B$_{2}$CLuNi$_{2}$ (I4/mmm) (+1% biaxial (110) strain at constant perpendicular cell length) was studied in PET-OMat-S (machine-learned potential), where its total energy per atom referenced to zero strain equals 2.894 meV per atom and its average in-plane stress (tensile positive) equals 4.324 GPa.
CdPb$_{2}$Sn$_{3}$Te$_{6}$ (P4/mmm) (ε_[110] = +1%, uniaxial) was studied in optB86b-vdW, where its total energy per atom referenced to zero strain equals 1.090 meV per atom and its uniaxial stress σ (positive in tension) equals 1.101 GPa.
MgCdZn2Si2O8 (C2) (-1.5% biaxial strain in the (010) plane) was studied in MACE-MPA-0 (machine-learned potential), where its total energy per atom referenced to zero strain equals 1.640 meV per atom and its average in-plane stress (tensile positive) equals -1.433 GPa.
K$_{3}$Nb$_{2}$O$_{9}$Ta (Cm) (biaxial ε$_{∥}$ = +1%, (100) plane) was studied in MACE-MPA-0 (machine-learned potential), where its total energy per atom referenced to zero strain equals 1.730 meV per atom and its average in-plane stress (tensile positive) equals 1.999 GPa.
Within MACE-MPA-0 (machine-learned potential), 4H-CSi (+4.5% biaxial (0001) strain at constant perpendicular cell length) is found to have a total energy per atom referenced to zero strain of 72.38 meV per atom and an average in-plane stress (tensile positive) of 21.83 GPa.
Within DFT (r2SCAN), spinel N$_{4}$Si$_{3}$ (biaxial ε$_{∥}$ = -0.8%, (110) plane) is found to have a total energy per atom referenced to zero strain of 2.998 meV per atom and an average in-plane stress (tensile positive) of -6.748 GPa.
Within DFT (LDA), AgIrMoW (Pmm2) (ε_[100] = -1.6%, uniaxial) (remark: doubtful) is found to have a total energy per atom referenced to zero strain of 5.553 meV per atom.
MnO$_{8}$SnTa$_{2}$ (C2/m) (+2.4% biaxial (100) strain at constant perpendicular cell length) was studied in PET-OMat-S (machine-learned potential), where its total energy per atom referenced to zero strain equals 8.263 meV per atom and its average in-plane stress (tensile positive) equals 3.454 GPa.